DFT results

Ni₅GaBi (space group P4/mmm, tetragonal), neutral antisite Bi on the Ni sublattice (Bi_{Ni}) (12-fold site), periodic cell with 28 atoms by LDA => density of states N(E) averaged over approximately E_F ± 0.4 eV 0.607 states/eV per atom
K₂ScRuO₆ (space group Fm3̄m, cubic), neutral antisite Sc on the K sublattice (Sc_{K}), periodic cell with 40 atoms by r2SCAN => density of states N(E) averaged over approximately E_F ± 0.4 eV 0.459 states/eV per atom
Hf₂Si (space group I4/mcm, tetragonal), Au on the Si site (Au_{Si}), 1/8 substitution by r2SCAN+D3(BJ)-ATM => density of states N(E) averaged over approximately E_F ± 0.4 eV 0.564 states/eV per atom
Ni₉In₂Sn (space group P4/mmm, tetragonal) by PBEsol (remark: doubtful: two programs disagree under PBEsol) => density of states N(E) averaged over approximately E_F ± 0.4 eV 1.106 states/eV per atom
Ag₃Al₅ (space group P4̄m2, tetragonal) by r2SCAN => density of states N(E) averaged over approximately E_F ± 0.4 eV 0.351 states/eV per atom
ScTi3 (space group Pmmn) by HSE06 => density of states N(E) averaged over approximately E_F ± 0.4 eV 0.709 states/eV per atom
MoNi2 (space group P6/mmm), Fe substituting for Ni, 1 in 24 by PBEsol => density of states N(E) averaged over approximately E_F ± 0.4 eV 1.015 states/eV per atom, spin polarisation of the electronic states near the Fermi level -11.21 %, total spin magnetic moment of the cell 3.979 Bohr magnetons, largest on-site spin moment 2.459 Bohr magnetons
WMn₂ (space group Fd3̄m, cubic) by PBEsol => density of states N(E) averaged over approximately E_F ± 0.4 eV 1.269 states/eV per atom
Mg4NiZn (space group Fmmm), Ag substituting for Mg (site 2 of 2), 1 in 16 by HSE12 => density of states N(E) averaged over approximately E_F ± 0.4 eV 0.306 states/eV per atom
Hf₃Zr₄TaN₈ (space group R3̄m, rhombohedral), Pb on the Zr site (Pb_{Zr}) (site 1 of 2), 1/8 substitution by HSE06 => density of states N(E) averaged over approximately E_F ± 0.4 eV 0.278 states/eV per atom
Sc₃MnS₆ (space group R3, rhombohedral), Zr on the Sc site (Zr_{Sc}) (site 1 of 3), 1/9 substitution by HSE06 => density of states N(E) averaged over approximately E_F ± 0.4 eV 0.095 states/eV per atom, spin polarisation of the electronic states near the Fermi level 97.21 %, total spin magnetic moment of the cell 13 Bohr magnetons, largest on-site spin moment 4.532 Bohr magnetons
Sc₂PdCu (space group Fm3̄m, cubic) by optB88-vdW => density of states N(E) averaged over approximately E_F ± 0.4 eV 0.776 states/eV per atom
Nb₆MoRu (space group Pm3̄, cubic), Ta on the Nb site (Ta_{Nb}), 1/24 substitution by HSE06 => density of states N(E) averaged over approximately E_F ± 0.4 eV 0.766 states/eV per atom
In₄N₂AsSb (space group Pmm2, orthorhombic) by r2SCAN => density of states N(E) averaged over approximately E_F ± 0.4 eV 0.188 states/eV per atom
Mg₂ScZn (space group F4̄3m, cubic) by OFR2 => density of states N(E) averaged over approximately E_F ± 0.4 eV 0.413 states/eV per atom
ErAuPb (space group F4̄3m, cubic) by MS-B86bl => density of states N(E) averaged over approximately E_F ± 0.4 eV 1.656 states/eV per atom, spin polarisation of the electronic states near the Fermi level -80.52 %, largest on-site spin moment 2.570 Bohr magnetons
Hf2Ti2Al3 (space group Cmmm), Zr substituting for Hf, 1 in 8 by WC => density of states N(E) averaged over approximately E_F ± 0.4 eV 0.627 states/eV per atom
La₄CSe₃ (space group P2/c, monoclinic), neutral antisite Se on the C sublattice (Se_{C}), periodic cell with 32 atoms by r2SCAN+D3(BJ)-ATM => density of states N(E) averaged over approximately E_F ± 0.4 eV 0.415 states/eV per atom
Cr₂GaC MAX phase, Re on the Ga site (Re_{Ga}), 1/8 substitution by r2SCAN+rVV10 (remark: doubtful) => density of states N(E) averaged over approximately E_F ± 0.4 eV 0.732 states/eV per atom, spin polarisation of the electronic states near the Fermi level 43.40 %, total spin magnetic moment of the cell 23.9 Bohr magnetons, largest on-site spin moment 1.724 Bohr magnetons
SrRu₂GeP (space group I4mm, tetragonal), Ca on the Sr site (Ca_{Sr}), 20% Ca-doped by LDA => density of states N(E) averaged over approximately E_F ± 0.4 eV 0.459 states/eV per atom
Hf₃MoC₃N (space group Amm2, orthorhombic) by WC => density of states N(E) averaged over approximately E_F ± 0.4 eV 0.328 states/eV per atom
Nb₂VSi₂ (space group P4/mbm, tetragonal) by AM05 => density of states N(E) averaged over approximately E_F ± 0.4 eV 0.694 states/eV per atom
NbRh (space group P2/m) by PBEsol => density of states N(E) averaged over approximately E_F ± 0.4 eV 0.954 states/eV per atom
TiNbRh₆In₄ (space group I4/mmm, tetragonal) by WC => density of states N(E) averaged over approximately E_F ± 0.4 eV 0.737 states/eV per atom
Ca₃AlO (space group Pm3̄m, cubic) by HSE06 => density of states N(E) averaged over approximately E_F ± 0.4 eV 0.449 states/eV per atom
HfTa3C2 (space group P-3m1) by r2SCAN+SOC => density of states N(E) averaged over approximately E_F ± 0.4 eV 0.468 states/eV per atom
CaMgCu (space group P4/nmm, tetragonal), Au on the Cu site (Au_{Cu}), 25% Au-doped by r2SCAN => density of states N(E) averaged over approximately E_F ± 0.4 eV 0.522 states/eV per atom
Ca₇Pd₂Au₂ (space group Imm2, orthorhombic) by GAM => density of states N(E) averaged over approximately E_F ± 0.4 eV 0.566 states/eV per atom
La₂Cu₃Si (space group P6₃/mmc, hexagonal), neutral vacancy on the Cu sublattice (V_{Cu}), periodic cell with 36 atoms by PBEsol => density of states N(E) averaged over approximately E_F ± 0.4 eV 0.447 states/eV per atom
Nb₂WMoSe₈ (space group P1, triclinic), neutral vacancy on the Nb sublattice (V_{Nb}) (site 1 of 2), periodic cell with 24 atoms by r2SCAN-L (remark: doubtful: the cells may differ in a second way, such as a distortion that only some of them made, so their differences needn't come from the stated change) => density of states N(E) averaged over approximately E_F ± 0.4 eV 0.433 states/eV per atom
SrIn₅ (space group F4̄3m, cubic) by LDA => density of states N(E) averaged over approximately E_F ± 0.4 eV 0.566 states/eV per atom
Sn₄S₅SeTe₂ (space group Pm, monoclinic) by r2SCAN+D3(BJ) => density of states N(E) averaged over approximately E_F ± 0.4 eV 0.190 states/eV per atom